DFT results

[rigid-ion Morse (force field)] rock-salt BaO (Fm-3m), +0.5% biaxial strain in the (001) plane: lowest optical-branch frequency at the BZ center (negative for an imaginary mode) = 263.2 cm⁻¹